DFT results

compound, space group, case, theory, heat of solution of phosphorus on the carbon sublattice [eV], heat of solution of phosphorus on the carbon sublattice at the solubility limit [eV], ΔV per P-for-C substitution [Å^3]
orthorhombic AlHf₄C₂, "Cmcm, no. 63", isolated P impurity, DFT-r2SCAN, -2.37, 0.67, 11.4
Nb10C7, C2/m, dilute P solute, DFT-r2SCAN, 0.03, 2.26, 9.1